Within r2SCAN+rVV10, a free-standing (112) slab of tetragonal (P42/nmc) ZrO<sub>2</sub> with 3 cation layers (indexed on a 3.6 × 3.6 × 5.2 Å cell, bare, held to its symmetry) (remark: not checked against measurements; keeps its phase only while its symmetry is held) is found to have an effective coordination number (ECoN) of cation layer 1, counted from the surface (average of the two surfaces) of 4.8 and an effective coordination number (ECoN) of cation layer 2, counted from the surface (average of the two surfaces) of 4.7. Within r2SCAN+rVV10, a free-standing (101) film of 5 cation layers cut from tetragonal (P42/nmc) HfO2 (indexed on a 3.6 × 3.6 × 5.2 Å cell, with 6 H2O taken up on each face per 45 Å² cell) (remark: not checked against measurements) is found to have an effective coordination number (ECoN) of cation layer 1, counted from the surface (average of the two surfaces) of 6.0, an effective coordination number (ECoN) of cation layer 2, counted from the surface (average of the two surfaces) of 6.6 and an effective coordination number (ECoN) of cation layer 3, counted from the surface (average of the two surfaces) of 6.6. Within r2SCAN+rVV10, an m-Hf<sub>0.5</sub>Zr<sub>0.5</sub>O<sub>2</sub> (-101) slab in vacuum (P21/c, 8 cation layers) (Hf and Zr in alternate planes, with 3 H2O taken up on each face per 35 Å² cell) (remark: not checked against measurements) is found to have an effective coordination number (ECoN) of cation layer 1, counted from the surface (average of the two surfaces) of 6.6, an effective coordination number (ECoN) of cation layer 2, counted from the surface (average of the two surfaces) of 6.5, an effective coordination number (ECoN) of cation layer 3, counted from the surface (average of the two surfaces) of 6.7 and an effective coordination number (ECoN) of cation layer 4, counted from the surface (average of the two surfaces) of 6.7.